Within LC-ωPBE-D3(BJ)/SMD//B3LYP-D4, Si–C bond cleavage in SiF3-CH2Si(OH)3 (SiC or SiCO cluster model) via acid hydrolysis with H3O⁺ in water (extra explicit waters: 3, etchant: 1 M, mechanism: associative) (remark: this method missed its lab check; probably too high, as the hydronium must stay beside the bond) is found to have a Gibbs energy barrier at 25 °C (largest rise from the reactants or any minimum reached first) of 183.7 kJ/mol and a log10 of the Eyring rate per bond in s⁻¹ (25 °C, 1 mol/L of etchant) of -19.4. the aqueous cleavage of the Si-Si bond of SiH2(SiH3)-SiH3 (a cluster model of silicon) by water (no further explicit waters, etchant at 1 mol/L, direct path with no adduct) was studied in r2SCAN-D4/SMD//B3LYP-D4 (remark: this method missed its lab check), where its Gibbs energy barrier at 25 °C (largest rise from the reactants or any minimum reached first) equals 175.7 kJ/mol and its log10 of the Eyring rate per bond in s⁻¹ (25 °C, in pure water) equals -18.0. the aqueous cleavage of the Si-O bond of Si(OH)2-O in the ring Si(OH)2O(SiH2O)3 (a cluster model of SiO2) by F⁻ with NH4⁺ (3 more waters included explicitly, 1 mol dm⁻³ etchant with its components already associated, proceeds associatively) was studied in ωB97M-V/SMD//B3LYP-D4 (remark: this method missed its lab check), where its Gibbs energy barrier at 25 °C (largest rise from the reactants or any minimum reached first) equals 59.5 kJ/mol and its log10 of the Eyring rate per bond in s⁻¹ (25 °C, 1 mol/L of preassociated etchant) equals 2.4. H3PO4-assisted hydrolysis of the Si-O bond of Si(CH2OH)(OH)2-OSiH3 in water (cluster model of a low-k film or silane monolayer) (extra explicit waters: 3, etchant: 1 M, mechanism: associative) was studied in ωB97M-V/C-PCM//B3LYP-D4 (remark: this method missed its lab check), where its Gibbs energy barrier at 25 °C (largest rise from the reactants or any minimum reached first) equals 77.4 kJ/mol and its log10 of the Eyring rate per bond in s⁻¹ (25 °C, 1 mol/L of etchant) equals -0.8. Within DLPNO-CCSD(T)/CBS//B3LYP-D4 plus ωB97M-V/SMD solvation, neutral Ge–Si bond hydrolysis in GeH2(SiH3)–SiH3 (SiGe cluster model) in water (1 additional explicit water molecule(s), neat water, direct mechanism without adduct) (remark: this method missed its lab check; ωB97M-V's barriers for Ge and SiGe are far above those from measured etch rates) is found to have a Gibbs energy barrier at 25 °C (largest rise from the reactants or any minimum reached first) of 224.3 kJ/mol and a log10 of the Eyring rate per bond in s⁻¹ (25 °C, in pure water) of -26.5. the aqueous oxidation of the Ga-Sb bond of GaCl2(H2O)-SbH2 (a cluster model of GaSb) by Br2 (3 further explicit waters, etchant at 1 mol/L, multistep oxidation) was studied in r2SCAN-D4/SMD//B3LYP-D4 (remark: this method missed its lab check; a deeper minimum may come first, from which it would be higher; rough, as its top isn't a saddle; the metal has fewer neighbors than in many solids, so may react far more easily than its film; the metal may hold too few waters; ωB97M-V's barriers on metals are below measured ones), where its Gibbs energy barrier at 25 °C (largest rise from the reactants or any minimum reached first) equals 9.1 kJ/mol and its log10 of the Eyring rate per bond in s⁻¹ (25 °C, 1 mol/L of etchant) equals 11.2. the aqueous cleavage of the Si-N bond of Si(OH)3-NHSi(NH2)3 (a cluster model of silicon nitride) by HF (3 further explicit waters, etchant at 1 mol/L, associative path) was studied in ωB97M-V/SMD//B3LYP-D4 (remark: this method missed its lab check; ωB97M-V's Si-N barriers are far below those from measured etch rates), where its Gibbs energy barrier at 25 °C (largest rise from the reactants or any minimum reached first) equals 45.1 kJ/mol, its log10 of the Eyring rate per bond in s⁻¹ (25 °C, 1 mol/L of etchant) equals 4.9 and its log10 of the second-order Eyring rate constant per bond in L mol⁻¹ s⁻¹ (25 °C, dilute limit) equals 7.5. Within PBE0-D3(BJ)/SMD//B3LYP-D4, the cleavage of the Si–N bond of the silicon nitride cluster model Si(NH2)3-NH2 by HF in aqueous solution (microsolvated by 6 extra waters, 1 mol/L etchant, associative route, not the most favorable path found) (remark: this method missed its lab check; ωB97M-V's Si-N barriers are far below those from measured etch rates) is found to have a Gibbs energy barrier at 25 °C (largest rise from the reactants or any minimum reached first) of 34.6 kJ/mol. Within ωB97M-V/C-PCM//B3LYP-D4, the reaction of the HF2⁻ anion with Zr(OH)3–OZr(OH)3 (model compound for ZrO2) that cleaves the Zr–O linkage in water (pathway with the entering group first bound to the metal, at 1 M etchant with 4 more explicit waters) (remark: this method missed its lab check; the metal has fewer neighbors than in many solids, so may react far more easily than its film; the metal may hold too few waters; ωB97M-V's barriers on metals are below measured ones; forms with a further bridge, which can be much lower, were left out) is found to have a Gibbs energy barrier at 25 °C (largest rise from the reactants or any minimum reached first) of 45.1 kJ/mol and a log10 of the Eyring rate per bond in s⁻¹ (25 °C, 1 mol/L of etchant) of 4.9. rupture of the Ga-N linkage in the GaF2(H2O)-NHGa(OH)2(H2O) cluster (a model of GaN) by H2O2 with its O-O bond intact, in water (extra explicit H2O: 3, etchant: 1 mol/L, path: alternative to lowest found, mechanism: metal binds incoming group first) was studied in LC-ωPBE-D3(BJ)/SMD//B3LYP-D4 (remark: this method missed its lab check; the metal has fewer neighbors than in many solids, so may react far more easily than its film; the metal may hold too few waters; ωB97M-V's barriers on metals are below measured ones; forms with a further bridge, which can be much lower, were left out), where its Gibbs energy barrier at 25 °C (largest rise from the reactants or any minimum reached first) equals 76.6 kJ/mol. Within PBE0-D3(BJ)/SMD//B3LYP-D4, neutral Si–O bond hydrolysis in Si(OSiH3)(OH)2–OSiH3 (SiO2 cluster model) in water (no extra explicit waters, [etchant] = 1 mol/L, alternative (non-lowest) associative route) (remark: this method missed its lab check) is found to have a Gibbs energy barrier at 25 °C (largest rise from the reactants or any minimum reached first) of 142.2 kJ/mol. Within ωB97M-V/SMD//B3LYP-D4, the aqueous cleavage of the Si-N bond of SiF3-N(SiH3)2 (a cluster model of silicon nitride) by water (4 further explicit waters, in pure water, an alternative to the lowest path found, associative path) (remark: this method missed its lab check; ωB97M-V's Si-N barriers are far below those from measured etch rates) is found to have a Gibbs energy barrier at 25 °C (largest rise from the reactants or any minimum reached first) of 33.5 kJ/mol. Within r2SCAN-D4/SMD//B3LYP-D4, the aqueous oxidation of the Si-Si bond of SiH3-SiH3 (a cluster model of silicon) by HO2⁻ (4 further explicit waters, etchant at 1 mol/L, an alternative to the lowest path found, multistep oxidation) (remark: this method missed its lab check) is found to have a Gibbs energy barrier at 25 °C (largest rise from the reactants or any minimum reached first) of 30.9 kJ/mol. the aqueous oxidation of the Si-Si bond of Si(OH)3-SiH2BH3⁻ (a cluster model of boron-doped silicon) by peracetic acid (1 M etchant, +3 explicit H2O, multi-step oxidation) was studied in r2SCAN-D4/SMD//B3LYP-D4 (remark: this method missed its lab check), where its Gibbs energy barrier at 25 °C (largest rise from the reactants or any minimum reached first) equals 78.0 kJ/mol and its log10 of the Eyring rate per bond in s⁻¹ (25 °C, 1 mol/L of etchant) equals -0.9. the breaking of the Zr-O bond in a cluster model of ZrO2, Zr(OH)3-OZr(OH)3, by aqueous H2O2 along a pathway that preserves the latter's O-O bond (pathway with the entering group first bound to the metal, at 1 M etchant with 3 more explicit waters) was studied in PBE0-D3(BJ)/SMD//B3LYP-D4 (remark: this method missed its lab check; the metal has fewer neighbors than in many solids, so may react far more easily than its film; the metal may hold too few waters; ωB97M-V's barriers on metals are below measured ones; forms with a further bridge, which can be much lower, were left out), where its Gibbs energy barrier at 25 °C (largest rise from the reactants or any minimum reached first) equals 47.6 kJ/mol and its log10 of the Eyring rate per bond in s⁻¹ (25 °C, 1 mol/L of etchant) equals 4.4. B-O cleavage by aqueous HF2⁻ etchant in a B(OH)2-OSi(OH)3 cluster model of BSG (borosilicate glass) (extra explicit waters: 2, etchant: 1 M, mechanism: associative) was studied in LC-ωPBE-D3(BJ)/SMD//B3LYP-D4 (remark: this method missed its lab check), where its Gibbs energy barrier at 25 °C (largest rise from the reactants or any minimum reached first) equals 49.8 kJ/mol and its log10 of the Eyring rate per bond in s⁻¹ (25 °C, 1 mol/L of etchant) equals 4.1. Within LC-ωPBE-D3(BJ)/SMD//B3LYP-D4, F⁻-induced Si–Si bond scission in the silicon model cluster Si(SiH3)(OH)2–SiH3 in water (extra explicit waters: 4, etchant: 1 M, mechanism: associative) (remark: this method missed its lab check) is found to have a Gibbs energy barrier at 25 °C (largest rise from the reactants or any minimum reached first) of 58.8 kJ/mol and a log10 of the Eyring rate per bond in s⁻¹ (25 °C, 1 mol/L of etchant) of 2.5. Within ωB97M-V/SMD//B3LYP-D4, the aqueous cleavage of the Si-O bond of Si(OH)3-OH by HF (4 further explicit waters, etchant at 1 mol/L, associative path) (remark: this method missed its lab check) is found to have a Gibbs energy barrier at 25 °C (largest rise from the reactants or any minimum reached first) of 60.4 kJ/mol, a log10 of the Eyring rate per bond in s⁻¹ (25 °C, 1 mol/L of etchant) of 2.2 and a log10 of the second-order Eyring rate constant per bond in L mol⁻¹ s⁻¹ (25 °C, dilute limit) of 2.2. HF attack on an Al(OH)F(H2O)-OAl(OH)2(H2O) cluster representing Al2O3 with Al–O bond rupture in aqueous medium (pathway with the entering group first bound to the metal, at 1 M etchant with 3 more explicit waters) was studied in ωB97M-V/SMD//B3LYP-D4 (remark: this method missed its lab check; the metal has fewer neighbors than in many solids, so may react far more easily than its film; the metal may hold too few waters; ωB97M-V's barriers on metals are below measured ones; forms with a further bridge, which can be much lower, were left out), where its Gibbs energy barrier at 25 °C (largest rise from the reactants or any minimum reached first) equals 49.8 kJ/mol and its log10 of the Eyring rate per bond in s⁻¹ (25 °C, 1 mol/L of etchant) equals 4.1. Within LC-ωPBE-D3(BJ)/SMD//B3LYP-D4, the aqueous cleavage of the In-O bond of InCl2(H2O)-OIn(OH)2(H2O) (a cluster model of In2O3) by acid hydrolysis with H3O⁺ (3 further explicit waters, etchant at 1 mol/L, hydrolysis) (remark: this method missed its lab check; the metal has fewer neighbors than in many solids, so may react far more easily than its film; the metal may hold too few waters; ωB97M-V's barriers on metals are below measured ones; forms with a further bridge, which can be much lower, were left out) is found to have a Gibbs energy barrier at 25 °C (largest rise from the reactants or any minimum reached first) of 37.0 kJ/mol and a log10 of the Eyring rate per bond in s⁻¹ (25 °C, 1 mol/L of etchant) of 6.3. the wet-etch reaction in which HF in water breaks the Si-Si bond of silicon modeled as a SiH2(SiH3)-SiH3 cluster (extra explicit waters: 6, etchant: 1 M, mechanism: associative) was studied in ωB97M-V/C-PCM//B3LYP-D4 (remark: this method missed its lab check), where its Gibbs energy barrier at 25 °C (largest rise from the reactants or any minimum reached first) equals 113.6 kJ/mol and its log10 of the Eyring rate per bond in s⁻¹ (25 °C, 1 mol/L of etchant) equals -7.1. Within LC-ωPBE-D3(BJ)/SMD//B3LYP-D4, the aqueous oxidation of the Si-Si bond of Si(OH)-Si at a corner of a ten-atom cage cut from silicon and capped with H, as on a (111) face (a cluster model of silicon) by H2SO5 (3 further explicit waters, etchant at 1 mol/L, its parts already together, multistep oxidation) (remark: this method missed its lab check) is found to have a Gibbs energy barrier at 25 °C (largest rise from the reactants or any minimum reached first) of 107.7 kJ/mol and a log10 of the Eyring rate per bond in s⁻¹ (25 °C, 1 mol/L of preassociated etchant) of -6.1. Within ωB97M-V/SMD//B3LYP-D4, the NH3-facilitated reaction of water with SiH(OH)2-SiH3 (a silicon cluster model) that breaks the Si–Si bond in aqueous solution (microsolvated by 3 extra waters, 1 mol/L etchant, associative route, not the most favorable path found) (remark: this method missed its lab check) is found to have a Gibbs energy barrier at 25 °C (largest rise from the reactants or any minimum reached first) of 54.1 kJ/mol. the aqueous oxidation of the Si-Ge bond of SiH2(OH)-GeH3 (a cluster model of SiGe) by peracetic acid with HF (3 further explicit waters, etchant at 1 mol/L, its parts already together, a second alternative to the lowest path found, multistep oxidation) was studied in ωB97M-V/SMD//B3LYP-D4 (remark: this method missed its lab check; ωB97M-V's barriers for Ge and SiGe are far above those from measured etch rates), where its Gibbs energy barrier at 25 °C (largest rise from the reactants or any minimum reached first) equals 94.6 kJ/mol. Within r2SCAN-D4/SMD//B3LYP-D4, the aqueous cleavage of the Si-O bond of SiF3-OSiH3 (a cluster model of SiO2) by water (4 further explicit waters, in pure water, associative path) (remark: this method missed its lab check) is found to have a Gibbs energy barrier at 25 °C (largest rise from the reactants or any minimum reached first) of 30.5 kJ/mol and a log10 of the Eyring rate per bond in s⁻¹ (25 °C, in pure water) of 7.5. the aqueous cleavage of the Si-O bond of Si-OH at a corner of the cage Si4O6, whose other corners bear H (a cluster model of SiO2) by OH⁻ (3 further explicit waters, etchant at 1 mol/L, an alternative to the lowest path found, associative path) was studied in ωB97M-V/C-PCM//B3LYP-D4 (remark: this method missed its lab check), where its Gibbs energy barrier at 25 °C (largest rise from the reactants or any minimum reached first) equals 64.1 kJ/mol. Within r2SCAN-D4/SMD//B3LYP-D4, the aqueous scission of the scandium–nitrogen bond in ScCl2(H2O)-NHSc(OH)2(H2O) (a molecular model for ScN) by HF in the presence of H3O⁺ (3 additional explicit water molecules, 1 M preassociated etchant, incoming ligand binds to the metal first) (remark: this method missed its lab check; a structure keeps a stray imaginary mode; rough, as its top isn't a saddle; the metal has fewer neighbors than in many solids, so may react far more easily than its film; the metal may hold too few waters; ωB97M-V's barriers on metals are below measured ones; forms with a further bridge, which can be much lower, were left out) is found to have a Gibbs energy barrier at 25 °C (largest rise from the reactants or any minimum reached first) of 62.0 kJ/mol and a log10 of the Eyring rate per bond in s⁻¹ (25 °C, 1 mol/L of preassociated etchant) of 1.9. Within LC-ωPBE-D3(BJ)/SMD//B3LYP-D4, aqueous acid attack by H3O⁺ on cluster-modeled SiCN (SiF3-N(CH3)SiH3) with hydrolytic Si-N bond rupture (microsolvated by 3 extra waters, 1 mol/L etchant, associative route, not the most favorable path found) (remark: this method missed its lab check; rough, as a constrained structure stands in for a saddle; ωB97M-V's Si-N barriers are far below those from measured etch rates) is found to have a Gibbs energy barrier at 25 °C (largest rise from the reactants or any minimum reached first) of 60.5 kJ/mol. the OH⁻-induced splitting of the Si–N bond of the water-solvated silicon nitride cluster Si(NH2)2F-NHSiH3 (extra explicit waters: 6, etchant: 1 M, mechanism: associative) was studied in ωB97M-V/C-PCM//B3LYP-D4 (remark: this method missed its lab check; ωB97M-V's Si-N barriers are far below those from measured etch rates), where its Gibbs energy barrier at 25 °C (largest rise from the reactants or any minimum reached first) equals 47.6 kJ/mol and its log10 of the Eyring rate per bond in s⁻¹ (25 °C, 1 mol/L of etchant) equals 4.5. Within LC-ωPBE-D3(BJ)/SMD//B3LYP-D4, the aqueous cleavage of the Si-Si bond of Si(OH)3-SiH2BH3⁻ (a cluster model of boron-doped silicon) by water (3 further explicit waters, in pure water, associative path) (remark: this method missed its lab check) is found to have a Gibbs energy barrier at 25 °C (largest rise from the reactants or any minimum reached first) of 172.3 kJ/mol and a log10 of the Eyring rate per bond in s⁻¹ (25 °C, in pure water) of -17.4. Within ωB97M-V/SMD//B3LYP-D4, the reaction of the HF2⁻ anion with Si(OH)2F–GeH3 (model compound for SiGe) that cleaves the Si–Ge linkage in water (extra explicit waters: 3, etchant: 1 M, mechanism: associative) (remark: this method missed its lab check; ωB97M-V's barriers for Ge and SiGe are far above those from measured etch rates) is found to have a Gibbs energy barrier at 25 °C (largest rise from the reactants or any minimum reached first) of 40.6 kJ/mol, a log10 of the Eyring rate per bond in s⁻¹ (25 °C, 1 mol/L of etchant) of 5.7 and a log10 of the second-order Eyring rate constant per bond in L mol⁻¹ s⁻¹ (25 °C, dilute limit) of 5.7. Within r2SCAN-D4/SMD//B3LYP-D4, the reaction of the HF2⁻ anion with MoO2(OH)–OMoO2OH (model compound for MoO3) that cleaves the Mo–O linkage in water (extra explicit H2O: 3, etchant: 1 mol/L, path: alternative to lowest found, mechanism: metal binds incoming group first) (remark: this method missed its lab check; the metal has fewer neighbors than in many solids, so may react far more easily than its film; the metal may hold too few waters; ωB97M-V's barriers on metals are below measured ones; forms with a further bridge, which can be much lower, were left out) is found to have a Gibbs energy barrier at 25 °C (largest rise from the reactants or any minimum reached first) of 31.5 kJ/mol.